compound & case & theory & remark & molecular ΔE_ads (negative for binding) [eV] \\
\hline
amorphous Si3N4 with 4.3 NH2 and 4.3 NH per nm² & Si2H6 adsorbed, 1.16 nm² cell & r2SCAN+rVV10 & not checked against measurements; one patch of a glass that a learned potential made; the slab has a lower form & -0.49 \\
bare W(110) & Mo(C6H6)2 adsorbed on a full inhibitor layer of butanethiol (bound by BuSH → C4H9* + S* + ½ H2; 2.7 per nm²), 1.48 nm² cell & rev-vdW-DF2//r2SCAN+rVV10 & not checked against measurements; a structure isn't fully relaxed & -0.68 \\
amorphous SiO2 with 4.1 OH per nm² & bis(ethylcyclopentadienyl)ruthenium adsorbed on a full inhibitor layer of trimethoxy(propyl)silane (bound by Si(nPr)(OMe)3 + H* → SiC5H13O2* + CH4O; 2.8 per nm²), 1.45 nm² cell & optB88-vdW//r2SCAN+rVV10 & not checked against measurements; one patch of a glass that a learned potential made; the slab has a lower form & -0.86 \\
bare TiN(100) surface & MoO2Cl2 adsorbed on a full inhibitor layer of CF3COOH (bound by CF3COOH → C2O2F3* + ½ H2; 5.6 per nm²), in-plane cell area 1.78 nm² & optB88-vdW//r2SCAN+rVV10 & not checked against measurements & -0.35 \\
pristine Ru(0001) & dicarbonyl(cyclopentadienyl)cobalt adsorbed on a full inhibitor layer of bis(dimethylamino)dimethylsilane (bound by SiMe2(NMe2)2 → SiC6H17N2* + ½ H2; 1.9 per nm²), less one molecule per cell,, in-plane cell area 1.57 nm² & rev-vdW-DF2//r2SCAN+rVV10 & not checked against measurements & -2.99 \\
a-Al2O3 with an OH site density of 7.2 sites/nm² & WF6 adsorbed on a full inhibitor layer of bis(dimethylamino)dimethylsilane (bound by SiMe2(NMe2)2 + H* → SiC4H12N* + C2H7N; 1.8 per nm²), less one molecule per cell,, in-plane cell area 1.11 nm² & HSE06-D3(BJ)//r2SCAN+rVV10 & not checked against measurements; includes a rearrangement of the surface; one patch of a glass that a learned potential made; the slab has a lower form & -1.05 \\